According to HSE06, wurtzite germanium carbide (P63mc, #186) has a theoretical bandgap energy of 3.26 eV.

At the GGA-PBEsol level, NbTaMo2 (Cmmm) shows a mass per unit volume of 11.85 g cm⁻³, an average distance from each atom to its closest neighbor of 2.743 Å, an a of 3.196 Å, a unit-cell edge length b of 4.577 Å, a lattice parameter c of 8.922 Å and a ⟨d⟩ from the Ta site to its 8 NNs of 2.767 Å.

According to GGA-PBEsol, IrCuGa2 (P4/mmm, #123) (remark: without LO-TO splitting) has a highest optical phonon frequency at Γ of 231 1/cm.

According to GGA-PBEsol, thallium bismuth selenide (R-3m, #166) has an arithmetic mean of the Voigt and Reuss shear moduli of 22.83 GPa, a Young's modulus E in the Hill approximation of 58.08 GPa, a c11 of 79.04 GPa, a c12 of 22.92 GPa, a c13 of 31.66 GPa and a c33 of 54.53 GPa.